Computed values

Formula  Symmetry  Case  Method  Remark  Result
In2SeS  Imm2  atomically thin sheet, 2-layer slab  rVV10  -  ionization energy 6.0 eV
Au5Cu  Cmmm  -  PET-OMat-S (machine-learned potential)  -  ΔEf 0.0 eV atom⁻¹
NaAlSe2  I4/mcm  -  r2SCAN+D3(BJ)-ATM  -  ΔEf -1.2 eV atom⁻¹
TiPd2Sn intermetallic  -  film with its surfaces parallel to the (100) planes, thickness ≈ 8 Å, indexed as {110} in the underlying tetragonal cell, Pt substituted for the outermost Pd  DFT-r2SCAN  -  near-Fermi-level density of states (DOS, window half-width ≈ 0.2 eV) 0.904 states/eV per atom
barium bismuth telluride (Ba8Bi5Te)  I-4  neutral C interstitial, 28 atoms per supercell  SG4  doubtful: the average over energy may be far from the value at the Fermi level itself, and can even change the other way  near-Fermi-level density of states (DOS, window half-width ≈ 0.4 eV) 0.393 states/eV per atom
3C-SiC  -  vanadium atom occupying a Si lattice site, 1 in every 27 substituted  DFT-r2SCAN  -  ΔE_sub 2.2 eV
MgZnSe2  Cm  neutral O interstitial, 24-atom cell  PBE0  -  calculated largest Eg near the Fermi energy 3.455 eV; calculated energy separation between the highest filled and lowest empty states 3.455 eV
CuIrGeS4  Imma  neutral Ir-on-Ge antisite, 28-atom cell, from the pure elements  DFT (LDA)  doubtful: it includes the strain energy of another functional's geometry  energy of formation 0.4 eV
CrTiSiN  R3m  (11-20) surface, 4.3 Å film  DFT-r2SCAN  -  average nearest-neighbor distance ⟨dNN⟩ 2.082 angstrom; geometric slab thickness excluding atomic radii 2.935 angstrom; smallest interatomic separation 1.915 angstrom
HfZr4Ag  P4/mmm  (110) surface, 4.4 Å film  DFT-PBEsol  -  near-Fermi-level density of states (DOS, window half-width ≈ 0.2 eV) 1.124 states/eV per atom
cadmium mercury zinc selenide (CdHg3ZnSe5)  Imm2  neutral Zn on the Hg site (site 1 of 3), 30 atoms per supercell  M05-2X  -  calculated largest Eg near the Fermi energy 2.808 eV; calculated energy separation between the highest filled and lowest empty states 2.808 eV
Y5PtAu4 intermetallic  P4/mmm  (110)-oriented surface, slab thickness = 5.0 Å  DFT-HSE06  -  work function φ 3.2 eV